{"compound": "LiZrIr2 intermetallic", "space_group": "P63/mmc", "system": "element: Zr", "method": "r2SCAN", "mean screening shift of Zr 3d5/2 [eV]": 0.24}